crystal & symmetry & system & functional & remark & result \\
\hline
monoclinic ZrO2 & P21/c & Nb on Zr's site next to a vacancy of O, charge -2, spin 1/2, on the O site with 4 Zr at a mean 2.21 Å, about C1 symmetry, nucleus: Zr with 6 O at 2.08 to 2.26 Å, 3.2 Å from the atom with the most spin & HSE & hardly checked against measurements for such a metal; the isotropic part is numerically unsure by about 3 MHz; the isotropic part lacks core polarization & ⁹¹Zr hyperfine interaction tensor eigenvalue closest to zero 15.4 MHz; zirconium-91 principal hyperfine coupling (intermediate in magnitude) 18.4 MHz; ⁹¹Zr principal hyperfine coupling constant of largest magnitude 22.0 MHz \\
low-temperature quartz SiO$_{2}$(0001) with 9.7 F per nm² & - & etch step (*O)2SiF2 + Cl2(g) → (*O)SiClF2 + *OCl (Cl2 breaking the Si-O back bond), 1.44 nm² surface cell & r2SCAN+rVV10 & this method missed its lab check on barriers; a lower path may exist & barrier height measured from the adsorbed state 2.69 eV; E$_{TS}$ − E$_{separated}$ reactants 2.47 eV; backward reaction barrier 0.67 eV; overall barrier height, max(E$_{j}$ − E$_{i}$) for state j after state i 2.69 eV \\
Os & P6$_{3}$/mmc & Ta diffusion by exchange with a vacancy, on the Os sublattice, in a pair with one Os vacancy & PBEsol on r2SCAN geometries & the same calculation in r2SCAN missed its lab check on differences between solutes & activation energy of diffusion with equilibrium vacancies 6.56 eV; activation energy for diffusion with a frozen-in vacancy concentration 3.08 eV \\
hydrolytic cleavage of Si-O in Si(OH)$_{2}$F-OH facilitated by H$_{3}$PO$_{4}$, in water & - & 1 M etchant, 3 more waters treated explicitly, associative channel & ωB97M-V/C-PCM//B3LYP-D4 & this method missed its lab check & activation free energy at 25 °C (largest rise from the reactants or any earlier minimum) 62.8 kJ mol⁻¹; base-10 logarithm of the per-bond Eyring rate in s⁻¹ at 25 °C and an etchant concentration of 1 mol L⁻¹ 1.8 \\
interstitial H near the β-Ga$_{2}$O$_{3}$(-201)/a-Al$_{2}$O$_{3}$ interface & - & 4.3 Å into the β-Ga2O3 from interface 1, bonded to 1 O at charge +1, bonded to 2 Ga at charge -1 & HSE & one site in one model; one charge is only metastable; this method missed its lab check; includes rebonding & ΔQ between the relaxed geometries of charge states +1 and -1 4.9 amu^½ Å \\
W(110) without adsorbates & - & one impact of a neutral 50 eV Ar atom, 55° off normal, 0 K slab, initial line of flight 1.26 and 1.01 Å from two W atoms of the top layer, depth z positive into the slab from the outermost host atom & r2SCAN molecular dynamics & one trajectory, not a mean & kinetic energy of the projectile at t = 26.1 fs 47.55 eV; kinetic energy of the projectile at t = 30.4 fs 43.57 eV; kinetic energy of the projectile at t = 40.1 fs 36.42 eV; kinetic energy of the projectile at t = 46.3 fs 26.65 eV; kinetic energy of the projectile at t = 50.8 fs 32.64 eV; kinetic energy of the projectile at t = 65.3 fs 38.79 eV \\
the gas-phase protolysis WO2(OH)Cl + H2O → WO2(OH)2 + HCl & - & - & ωB97M-V//ωB97X-D3(BJ) & this method missed its lab check on transition metals' reaction enthalpies & enthalpy of reaction at 298 K 15.2 kJ mol⁻¹; free enthalpy of reaction Δ$_{r}$G at 100 °C and 1 bar 18.9 kJ mol⁻¹; free enthalpy of reaction Δ$_{r}$G at 200 °C and 1 bar 19.6 kJ mol⁻¹; free enthalpy of reaction Δ$_{r}$G at 300 °C and 1 bar 20.2 kJ mol⁻¹; free enthalpy of reaction Δ$_{r}$G at 400 °C and 1 bar 20.7 kJ mol⁻¹ \\
hexagonal La$_{2}$O$_{3}$ & - & substitutional Cr impurity at the La site, charge +1, spin 1, about C3v symmetry, nucleus: O with 1 Cr at 1.82 Å and 3 La at 2.40 to 2.41 Å, 1.82 Å from the atom with the most spin & HSE & - & principal component of A(¹⁷O) with the smallest absolute value -5.05 MHz; ¹⁷O HFC principal value A$_{ii}$ (second largest in magnitude) -5.05 MHz; principal component of A(¹⁷O) with the largest absolute value 9.40 MHz; core-polarization contribution to the ¹⁷O isotropic hyperfine coupling constant 3.00 MHz \\
surface reaction CH$_{2}$CH(ads) + O(ads) → C$_{2}$H$_{2}$(ads) + OH(ads) on Ir(100) & - & - & optB88-vdW//rev-vdW-DF2 & not checked against measurements & reaction energy relative to isolated adsorbed species, without coadsorbate interactions -0.80 eV \\
gaseous LaI3 & - & name: lanthanum triiodide & G0W0@ωB97X-D3(BJ)//ωB97X-D3(BJ) & not checked against measurements & ionization energy of occupied level 7, counted from the highest, degenerate levels grouped 20.5 eV; ionization energy of occupied level 8, counted from the highest, degenerate levels grouped 27.2 eV \\
the second intermediate in the aqueous cleavage of the Si-C bond of SiF3-CH2NH2 (a cluster model of a low-k film, as made or after a plasma) by HF & - & 3 further explicit waters, etchant at 1 mol/L, associative path; at this point: adduct & ωB97M-V/SMD//B3LYP-D4 & - & Si-C Wiberg bond order (bond to the leaving group) 0.66; central Si atomic charge (IAO) 1.91 e; charge of the departing C atom in the intrinsic atomic orbital basis -0.58 e; Wiberg bond index of the newly formed Si–O bond 0.32 \\
Re at the Σ5 (310)[001] symmetric tilt grain boundary in fcc Cu & - & most stable site, one solute atom per 0.81 nm² & r²SCAN & - & minimum Re-Cu distance from the solute 2.61 Å; net atomic charge of the Re solute (Bader) 0.11 e; Hirshfeld spin moment of the Re solute 0.65 μ_B; Voronoi atomic volume of segregated Re 14.2 Å^3 \\
bilayer of WSiGeN4 (N-Si-N-W-N-Ge-N from the bottom) in AbBcBbA AbBcBbA stacking & - & sites labeled bottom to top, uppercase for anions and lowercase for cations & DFT-LDA & not checked against measurements & energy relative to AbBcBbA BcCaCcB stacking 44.30 meV per unit cell; interlayer gap Δz between the interfacial atomic planes 3.608 Å; dipole potential step (upper vacuum relative to lower vacuum) -971.5 mV \\
reaction CoCl$_{2}$* + Si* → CoCl* + SiCl* on Si-terminated CoSi$_{2}$(111) precovered with 16.1 Si per nm² & - & surface cell area 1.12 nm² & harmonic transition-state theory on optB88-vdW//rev-vdW-DF2 & the same calculation in rev-vdW-DF2 missed its lab check on clean surfaces' barriers; the barrier may be too low, as DFT didn't follow the whole path; DFT didn't follow the whole path & log10 of the backward rate constant in site⁻¹ s⁻¹ at 300 °C and unit coverages 10.0 \\
free-standing (101) slab of polar orthorhombic (Pca21) HfO$_{2}$ with 8 cation layers & - & polar axis along c, under -1.5% biaxial strain, clean surfaces & r2SCAN+rVV10 & the same calculation in HSE06 missed its lab check; it may have no barrier to the lower form; only metastable; the k-mesh can miss a band edge & ionization energy from the bulk VBM at the positive polar surface 5.38 eV; bulk-referenced ionization potential of the negatively polarized surface 8.25 eV \\
Al7BN8 & Cm & Au on B's site, an ordered alloy & r²SCAN & this charge state isn't settled & d$_{NN}$(Au–N) at q = +1 2.11 Å; Au displacement from the ideal lattice site, charge state +1 0.33 Å; d$_{NN}$(Au–N) at q = 0 2.10 Å; Au displacement from the ideal lattice site, charge state 0 0.27 Å \\
amorphous InGaZnO_x (In/Ga/Zn molar ratio 1/3/2) & - & O atom (bonded to 2 In and 1 Ga; 2.75 Å from the defect) at an O vacancy (charge 0; the missing O was bonded to 1 In and 2 Ga; nearest metals Ga at 1.8 Å, In at 1.8 Å, Ga at 2.8 Å, Ga at 3.3 Å and Zn at 3.3 Å) & r²SCAN & not checked against measurements; a learned potential made the glass; with the core hole its sign may differ & initial-state O 1s core-level binding energy shift relative to the O average in the defect-free film -0.35 eV; initial-state O 1s core-level binding energy shift relative to the same atom in the defect-free structure -0.41 eV \\
gaseous W(CO)4(NCMe) & - & name: (acetonitrile)tetracarbonyltungsten & B2GP-PLYP-D3(BJ)//ωB97X-D3(BJ) & not checked against measurements; the ion may have a lower form & electron affinity E(optimized neutral) − E(optimized anion) 1.55 eV \\
Ge(100)-(2×1), with one H on each dimer atom & - & reaction Ge-H* + AlMe2(OiPr) → Ge-Me* + AlHMe(OiPr) (ligand's swap with surface hydrogen), 1.28 nm² cell & rev-vdW-DF2//r2SCAN+rVV10 & not checked against measurements & ΔE‡ (from the adsorbed state) 1.06 eV; E$_{TS}$ − E(separated reactants) 0.52 eV; reverse barrier from the adsorbed products 0.84 eV; energetic span of the reaction path, desorption included (largest rise from any state to a later one) 1.06 eV \\
atomic N adsorbed on Al-terminated Ni2Al3(10-11) & - & - & r2SCAN+rVV10//rev-vdW-DF2 & the same calculation in rev-vdW-DF2 missed its lab check & formation energy (reference species: NH$_{3}$(g), H$_{2}$(g)) -1.39 eV \\
N-terminated ε-TaN(10-11) surface with one N atom of its top plane replaced by S & - & - & rev-vdW-DF2 & - & height of S relative to the top atomic plane of the clean surface 0.70 Å; distance of S from the ideal lattice position 0.71 Å; nearest-neighbor S–Ta distance 2.43 Å; Bader effective charge of S -1.03 e; maximum host-atom displacement Δr$_{max}$ 0.09 Å \\
added chlorine atom in amorphous W$_{4}$N & - & in one cell, at the highest saddle of the easiest endless path, with nearby atoms W 2.33, W 2.39, W 2.47, W 2.52, N 2.60, W 2.71, W 2.97 Å away, without zero-point energy & r²SCAN & not checked against measurements; a most stable site has a host atom moved to another place, and a lower one may have been missed; an unconverged hop may be higher; for H in metallic glasses such barriers are mostly above the measured ones; a learned potential made the glass & energy barrier to diffusion E$_{diff}$ 3.21 eV \\
the reaction TiCpCl* → Ti(Cp)* + Cl* on Si/Ti-terminated C54-TiSi2(131) (axes a < b < c) & - & - & RPBE//rev-vdW-DF2 & - & activation barrier relative to the adsorbed reactant 0.99 eV \\
amorphous InGaZnO_x (In/Ga/Zn molar ratio 1/4/1) & - & O atom (bonded to 3 Ga; 2.89 Å from the defect) at an O vacancy (charge +2; the missing O was bonded to 3 Ga; nearest metals Ga at 2.4 Å, Ga at 2.8 Å, Ga at 2.9 Å, Ga at 3.2 Å and Ga at 3.3 Å) & r²SCAN & not checked against measurements; a learned potential made the glass; includes a lasting rearrangement of the glass; without the cell's charged background, about 0.2 eV higher per unit of positive charge; with the core hole its sign may differ & initial-state O 1s core-level binding energy shift relative to the O average in the defect-free film -0.12 eV; initial-state O 1s core-level binding energy shift relative to the same atom in the defect-free structure 0.04 eV \\